Computed values

rev-vdW-DF2 gives SiHCl3 adsorbed on bare Ru(0001) (coverage 0.99 per nm², reacted: split into SiCl2 (on Ru), H (on Ru) and Cl (on Ru), 1 Si-H and 1 Si-Cl bonds opened) (remark: the same calculation in r2SCAN+rVV10 missed its lab check; other products may be lower) a reactive chemisorption energy, gas-phase reference (negative = exothermic) of -3.46 eV.

DD-PBE0 on HSE06 geometries gives a complex of a N-site vacancy and the H interstitial in β-silicon nitride (charge +1, spin 1/2, on the N site with 3 Si at a mean 1.73 Å, about Cs symmetry, nucleus: H with 1 Si at 1.54 Å, part of the defect, 2.18 Å from the atom with the most spin) (remark: this charge is never the stable one) a ¹H Fermi contact coupling of 57.6 MHz, a ¹H dipolar hyperfine coupling T (A∥ = a_iso + 2T) of 23.4 MHz and a Voronoi spin population of the atom of 0.210 electrons.

ωB97M-V/SMD//B3LYP-D4 gives the intermediate in the aqueous cleavage of the Si-Si bond of SiH-Si at a corner of a ten-atom cage cut from silicon and capped with H, as on a (111) face (a cluster model of silicon) by HF (3 further explicit waters, etchant at 1 mol/L, associative path; at this point: adduct) (remark: a structure keeps a stray imaginary mode) a Si(central)–Si(leaving) Wiberg index of 0.96, an IAO partial charge of the central Si of 0.35 e, an intrinsic atomic orbital (IAO) charge of the departing silicon of 0.21 e and a WBI(Si–F, new bond) of 0.24.

B3LYP-D4/C-PCM gives the fourth transition state in the aqueous cleavage of the Si-N bond of Si(NH2)3-NH2 (a cluster model of silicon nitride) by HF with H3PO4 (3 further explicit waters, etchant at 1 mol/L, its parts already together, associative path; at this point: Si-N breaks) a Si–N_LG distance (LG: leaving group) of 2.941 Å and an abs(ν_imag) of 104 1/cm.